Relaxed structures from a DFT study of interstitial H near the interface of Al2O3 on Si(001)

They can include metastable forms and reference structures, such as a clean host or a free molecule. Learned potentials proposed many of the starting structures, and made any amorphous part.

A periodic cell (Al108H9O186Si208, net moment 1 μB), relaxed in HSE06:
511
Lattice="10.8885 10.8885 0 -10.8885 10.8885 0 0.0498 0.3116 31.9149" pbc="T T T"
O 1.434 4.236 0.087
O -6.866 7.084 0.13
O 4.032 7.094 0.124
O 1.422 15.108 0.085
Si 7.963 9.215 0.174
Si 0.224 5.291 0.545
Si -5.791 5.915 0.538
Si 5.107 5.928 0.532
Si -4.887 10.421 0.507
Si 5.952 10.451 0.465
Si 0.219 16.172 0.544
Si -2.511 2.584 0.551
Si -2.519 13.469 0.553
Si -0.162 0.481 0.704
Si 2.56 3.197 0.726
Si -7.862 8.241 0.726
Si 3.025 8.24 0.73
Si -3.159 8.765 0.665
Si -0.196 11.344 0.683
Si 2.543 14.063 0.726
Si -4.098 6.973 1.849
Si 1.373 6.953 1.822
Si -4.017 12.221 1.843
Si 6.859 12.23 1.825
Si 1.371 17.836 1.814
Si -1.336 4.171 1.892
Si 6.754 6.908 1.937
Si -1.398 9.709 1.892
Si 9.508 9.715 1.87
Si -1.338 15.05 1.894
Si 1.442 1.574 1.996
Si 4.114 4.351 1.994
Si -6.588 9.668 2.003
Si 4.312 9.655 2.002
Si 1.419 12.431 1.988
Si 4.098 15.225 1.987
Si -2.694 5.597 3.178
Si 0.032 8.32 3.183
Si -8.049 11.038 3.248
Si 2.849 11.035 3.242
Si -5.371 13.722 3.159
Si 5.516 13.727 3.156
Si -2.697 16.45 3.209
Si 0.015 19.188 3.171
Si 0 2.867 3.342
Si 2.709 5.663 3.322
Si 8.197 11.023 3.331
Si -0.004 13.742 3.341
Si 2.701 16.543 3.319
Si -5.356 8.266 3.382
Si 5.545 8.277 3.397
Si -2.685 11.028 3.36
Si -9.486 9.667 4.548
Si -4.038 4.217 4.55
Si -1.334 6.963 4.567
Si 1.423 9.67 4.559
Si -6.733 12.423 4.606
Si 4.158 12.426 4.601
Si -4.04 15.077 4.578
Si -1.339 17.84 4.573
Si -1.335 1.497 4.679
Si 1.382 4.253 4.655
Si -6.791 6.957 4.681
Si 4.101 6.96 4.691
Si -4.012 9.641 4.71
Si 6.888 9.652 4.714
Si -1.329 12.386 4.701
Si 1.377 15.133 4.652
Si 0.065 0.125 5.963
Si -2.7 2.891 5.984
Si 2.771 2.875 5.972
Si -5.4 5.56 5.955
Si 0.02 5.621 5.981
Si 5.492 5.558 5.961
Si -8.151 8.336 5.984
Si -2.644 8.285 6.019
Si 2.744 8.338 5.999
Si -5.4 11.047 5.997
Si 0.076 11.011 5.971
Si 5.49 11.051 5.996
Si -2.699 13.764 6.01
Si 2.77 13.761 5.971
Si 0.018 16.501 5.983
Si -2.643 19.173 6.021
Si 1.411 1.497 7.329
Si -1.33 4.246 7.34
Si 4.131 4.225 7.332
Si -4.042 6.922 7.336
Si 6.848 6.922 7.34
Si -6.781 9.684 7.343
Si -1.279 9.666 7.345
Si 4.115 9.688 7.349
Si 9.609 9.668 7.344
Si 1.416 12.387 7.335
Si -1.33 15.133 7.35
Si 4.132 15.114 7.327
Si 1.395 17.854 7.346
Si 1.394 6.967 7.352
Si -4.043 12.397 7.372
Si 6.849 12.411 7.358
Si 0.035 2.862 8.685
Si -2.679 5.591 8.716
Si 2.778 5.591 8.687
Si -5.405 8.306 8.685
Si 0.055 8.326 8.722
Si 5.487 8.307 8.689
Si -8.135 11.031 8.711
Si -2.649 11.028 8.699
Si 2.758 11.031 8.716
Si 8.238 11.035 8.691
Si 0.038 13.749 8.691
Si -5.412 13.771 8.707
Si 5.478 13.773 8.704
Si -2.678 16.48 8.721
Si 2.779 16.48 8.684
Si 0.057 19.215 8.718
Si 1.406 4.228 10.029
Si -4.019 9.661 10.039
Si 6.873 9.667 10.037
Si -6.768 12.398 10.04
Si 4.124 12.4 10.041
Si 1.408 15.118 10.031
Si -1.313 1.507 10.084
Si -4.039 4.229 10.066
Si -6.75 6.941 10.064
Si 4.139 6.941 10.066
Si -1.322 6.98 10.055
Si -9.49 9.677 10.094
Si 1.399 9.677 10.096
Si -1.312 12.393 10.088
Si -4.039 15.117 10.068
Si -1.32 17.871 10.055
Si 2.746 2.848 11.39
Si -2.707 2.859 11.437
Si -5.35 5.612 11.441
Si 0.049 5.612 11.368
Si -8.121 8.294 11.42
Si -2.675 8.318 11.444
Si 2.767 8.294 11.421
Si 8.215 8.322 11.442
Si -5.362 11.063 11.363
Si 5.528 11.065 11.364
Si -2.707 13.747 11.438
Si 2.749 13.738 11.391
Si -5.351 16.5 11.442
Si 0.051 16.502 11.368
Si 0.033 0.141 11.475
Si 0.034 11.029 11.478
Si -1.344 4.291 12.701
Si -6.699 9.685 12.67
Si 4.19 9.686 12.67
Si -6.725 15.067 12.692
Si 4.165 15.068 12.692
Si -1.343 15.18 12.701
Si 1.407 1.519 12.813
Si 1.386 6.933 12.779
Si -1.364 9.683 12.849
Si 9.525 9.685 12.849
Si -4.055 12.374 12.831
Si 1.408 12.408 12.813
Si 6.834 12.375 12.831
Si 1.386 17.823 12.779
Si -3.983 6.962 12.854
Si -3.982 17.852 12.852
Si 2.827 5.519 14.008
Si 2.827 16.408 14.008
Si -0.046 2.943 14.057
Si -5.359 8.421 14.103
Si 5.531 8.421 14.103
Si -8.024 10.991 14.059
Si 2.866 10.991 14.059
Si -0.046 13.832 14.057
Si -2.604 5.569 14.224
Si -0.007 8.276 14.162
Si -5.434 13.756 14.165
Si 5.455 13.756 14.165
Si -2.604 16.459 14.222
Si -0.006 19.165 14.161
Si -2.735 11.039 14.271
Si 8.154 11.04 14.272
Si -6.731 6.966 15.261
Si 4.158 6.966 15.26
Si 1.444 4.19 15.358
Si -9.44 9.667 15.357
Si 1.449 9.667 15.356
Si 1.444 15.079 15.358
Si -1.389 1.656 15.517
Si -1.389 12.545 15.516
Si -4.045 15.085 15.525
Si 6.843 15.085 15.526
Si -6.784 12.367 15.552
Si 4.105 12.367 15.551
Si -1.285 6.942 15.678
Si -4.116 9.688 15.709
Si 6.773 9.688 15.709
Si -1.285 17.831 15.677
Si -10.419 11.49 16.395
Si 0.47 11.49 16.393
Si -5.184 5.903 16.641
Si 5.705 5.903 16.64
Si 2.678 8.131 16.613
Si -8.73 13.174 16.56
Si 2.159 13.174 16.559
Si 2.678 19.02 16.614
Si 0.522 5.804 16.757
Si 0.522 16.693 16.756
Si -2.909 8.106 17.021
Si -2.93 13.616 17.041
Si 7.959 13.617 17.042
Si -2.909 18.995 17.02
O 1.573 7.017 17.145
Si -5.288 11.325 17.086
Si 5.601 11.326 17.086
O 1.573 17.905 17.146
O -4.032 6.915 17.276
O -4.032 17.805 17.275
O -3.918 12.274 17.503
O 6.972 12.274 17.503
H 0.159 0.309 17.823
H 4.932 5.345 17.766
O -7.3 8.712 17.799
O 3.588 8.712 17.799
H 0.159 11.198 17.822
H 4.929 16.233 17.765
O 2.178 2.358 18.221
O 0.439 5.045 18.206
O 2.178 13.246 18.221
O 0.437 15.933 18.205
O -2.367 8.758 18.388
O 8.522 8.758 18.388
O -2.602 3.347 18.47
O -2.604 14.236 18.47
O -5.688 11.269 18.72
O 5.2 11.27 18.72
Al 1.063 3.627 19.247
Al 1.063 14.516 19.246
O -9.402 10.035 19.29
O 1.485 10.035 19.288
Al -9.278 11.743 19.282
Al 1.61 11.743 19.281
Al -3.861 11.778 19.404
Al 7.027 11.779 19.404
Al -7.161 8.265 19.457
Al 3.728 8.265 19.456
O 2.499 4.667 19.606
O -5.462 7.608 19.618
O 5.426 7.607 19.618
O -2.105 11.496 19.603
O 8.784 11.496 19.603
O 2.498 15.557 19.602
O 0.345 2.052 19.683
O 0.344 12.941 19.68
Al 1.159 6.045 19.755
O -5.481 15.589 19.831
O 5.408 15.591 19.828
Al 1.158 16.935 19.753
O -2.971 5.61 19.863
Al -2.243 9.633 19.929
Al 8.646 9.633 19.928
O -2.973 16.499 19.863
O 2.243 7.475 20
O 2.242 18.364 20
Al -3.25 3.774 20.143
Al -4.632 6.15 20.052
O -0.199 7.202 20.098
Al -3.252 14.662 20.143
Al -4.633 17.038 20.053
O -0.2 18.091 20.096
O -3.98 10.165 20.305
O 6.909 10.165 20.304
O -4.307 13.185 20.31
O 6.583 13.186 20.31
Al 0.853 8.78 20.357
Al -6.442 11.104 20.404
Al 4.445 11.104 20.403
Al 0.853 19.669 20.358
O -7.987 11.946 20.495
O 2.9 11.945 20.494
Al -1.055 1.598 20.628
Al 3.902 4.425 20.587
O 0.277 4.673 20.574
Al -1.055 12.487 20.626
Al 3.902 15.314 20.582
O 0.277 15.563 20.573
Al -1.769 6.63 20.704
O -6.602 9.41 20.686
O 4.287 9.41 20.684
Al -1.77 17.518 20.703
O -0.724 9.62 20.809
O -0.724 20.509 20.811
Al -4.865 8.722 20.964
Al 6.023 8.723 20.964
O -2.813 8.105 21.082
O -2.814 18.994 21.082
O -1.819 3.127 21.157
O -1.819 14.016 21.156
O -6.751 13.918 21.636
O 4.137 13.919 21.629
O -4.771 6.603 21.798
O 6.116 6.603 21.799
O -5.655 11.619 21.915
O 5.234 11.62 21.912
O -0.273 0.924 22.04
O 3.413 5.491 22.017
O -0.272 11.812 22.038
O 3.413 16.381 22.012
Al -0.449 4.436 22.144
O 1.374 9.2 22.114
Al -8.071 12.787 22.055
Al 2.817 12.789 22.053
Al -5.032 13.385 22.062
Al 5.856 13.386 22.06
O -3.954 14.939 22.054
O 6.935 14.94 22.053
Al -0.45 15.325 22.142
O 1.373 20.087 22.116
O -1.8 5.688 22.231
O -1.802 16.577 22.229
O 1.537 3.109 22.384
O 1.535 13.998 22.378
Al -0.247 10.03 22.517
Al -0.247 20.919 22.519
O -4.672 9.136 22.731
O 6.216 9.138 22.73
Al 4.661 6.463 22.76
Al 4.661 17.351 22.758
Al -2.682 8.439 22.886
Al 8.206 8.441 22.885
Al -4.22 10.929 22.906
Al 6.667 10.93 22.905
O -3.521 12.555 22.906
O 7.367 12.556 22.906
Al -2.559 3.117 22.964
Al 2.178 4.638 22.983
Al -2.559 14.006 22.964
Al 2.176 15.528 22.976
Al -3.661 5.571 23.099
O 0.724 5.599 23.055
Al -3.661 16.46 23.098
O 0.722 16.489 23.053
O -0.893 8.298 23.183
O -0.894 19.189 23.183
O -6.903 7.962 23.258
O 3.985 7.963 23.257
O -2.54 10.211 23.25
O 8.347 10.213 23.253
O -8.715 11.767 23.321
O 2.177 11.77 23.322
O -0.813 3.163 23.433
Al -8.46 8.761 23.41
Al 2.427 8.762 23.408
O -0.813 14.052 23.431
Al 0.434 1.801 23.502
Al 0.434 12.691 23.499
Al 0.019 6.986 23.946
Al 0.019 17.877 23.945
O -3.232 7.146 23.958
O -5.59 13.617 23.97
O 5.293 13.619 23.962
O -5.396 16.453 23.993
O 5.491 16.452 23.991
O -3.232 18.035 23.956
O -0.142 10.818 24.24
O -0.144 21.708 24.242
O -2.921 4.348 24.304
Al -5.906 9.174 24.274
Al 4.981 9.176 24.273
O -2.921 15.237 24.304
O 2.992 4.142 24.446
O 2.991 15.027 24.435
O -5.158 10.823 24.491
O 5.727 10.826 24.49
O 1.469 7.833 24.572
O 1.469 18.723 24.575
O -7.688 9.748 24.72
O 3.2 9.75 24.72
Al -6.13 15.088 24.709
Al 4.753 15.088 24.704
Al -1.754 10.474 24.834
Al 9.132 10.476 24.837
Al -8.74 11.325 25.078
Al 2.15 11.33 25.079
Al -5.803 12.307 25.087
Al 5.083 12.312 25.084
O 1.054 2.051 25.285
O 1.051 12.942 25.281
O -0.617 6.143 25.358
O -0.622 17.041 25.357
Al -2.007 5.06 25.591
Al -3.486 7.678 25.646
Al 7.401 7.679 25.643
O -5.175 8.29 25.644
O 5.713 8.29 25.641
Al -2.009 15.953 25.589
O -2.329 9.039 25.695
O 8.554 9.041 25.697
O -7.435 12.452 25.676
O 3.453 12.461 25.682
Al 2.339 3.136 25.848
Al 2.327 14.038 25.844
Al 2.009 8.438 26.193
O -2.343 11.477 26.188
O 8.54 11.477 26.192
Al 2.007 19.33 26.196
O -3.152 6.098 26.441
O -9.442 10.224 26.439
O 1.446 10.223 26.437
O -3.155 16.991 26.441
O -6.375 15.227 26.485
O 4.502 15.234 26.48
O 1.861 4.88 26.61
O -5.009 12.891 26.569
O 5.884 12.909 26.555
O 1.855 15.793 26.581
O 3.477 7.428 26.749
O -1.012 4.22 26.814
O -1.013 15.112 26.809
O 3.476 18.327 26.758
Al 0.285 5.744 26.921
Al 0.284 16.641 26.917
Al 3.42 5.698 27.062
Al 3.407 16.594 27.059
O 0.807 7.519 27.177
Al -3.529 12.25 27.188
Al 7.353 12.257 27.187
O 0.805 18.415 27.184
Al -5.69 8.112 27.419
Al 5.197 8.11 27.413
Al -2.655 9.755 27.352
Al 8.226 9.761 27.354
O -3.632 8.286 27.666
O 7.252 8.29 27.671
Al 0.419 10.858 27.748
O -8.114 13.758 27.714
Al -6.143 13.751 27.688
O 2.743 13.777 27.709
Al 4.738 13.761 27.67
Al -10.468 10.862 27.751
O -0.946 9.725 27.942
O -0.95 20.619 27.937
Al -1.209 2.98 28.002
Al -1.209 13.87 27.993
Al -3.262 6.588 28.165
O -3.825 10.882 28.227
O 7.039 10.887 28.22
O -2.917 13.533 28.175
O 7.97 13.533 28.179
Al -3.263 17.48 28.165
O -0.259 1.524 28.337
O -5.222 6.542 28.262
O 5.665 6.542 28.259
O -0.262 12.412 28.33
O -6.186 9.422 28.386
O 4.682 9.422 28.368
O -1.447 6.894 28.538
Al -0.241 8.137 28.473
O -1.447 17.785 28.537
Al -0.248 19.035 28.477
O 0.515 5.238 28.684
O 4.427 12.253 28.746
O 0.514 16.124 28.679
Al 1.915 4.202 28.79
O 3.338 5.271 28.836
O -6.44 12.242 28.794
Al 1.911 15.092 28.81
O 3.332 16.163 28.833
O -9.08 10.953 28.94
O 1.805 10.953 28.939
Al 2.704 12.445 28.934
Al -8.17 12.438 28.952
O -5.267 14.666 28.961
O 5.617 14.666 28.953
Al -5.422 10.747 29.134
Al 5.43 10.76 29.107
O -2.917 5.226 29.289
O -2.916 16.115 29.286
Al 5.017 5.399 29.416
Al 5.013 16.287 29.414
Al -3.583 14.526 29.533
Al 7.3 14.527 29.532
Al -1.066 5.414 29.623
Al -1.068 16.303 29.619
O -0.977 3.517 29.683
O -0.981 14.403 29.678
O 1.662 2.725 29.857
O 0.564 8.613 29.866
O 1.655 13.607 29.864
O 0.547 19.516 29.876
Al -0.01 2.095 30.18
Al -0.019 12.977 30.171
Al -9.483 9.963 30.387
Al 1.406 9.957 30.382
O 5.566 10.952 30.835
O -5.174 10.903 30.853
H 8.541 10.402 30.978
O 0.409 11.343 31.039
O 5.514 16.448 31.037
O -5.359 16.46 31.036
O -10.443 11.365 31.059
O -0.593 6.006 31.179
H -2.683 8.698 31.2
O -3.344 14.059 31.16
O 7.552 14.057 31.156
O -0.594 16.887 31.176
O -8.278 9.598 31.513
O 2.592 9.604 31.531
H -2.897 19.071 31.453
H 3.384 13.737 31.555
H -7.492 13.759 31.552
O -1.074 2.016 31.904
O -1.096 12.888 31.891
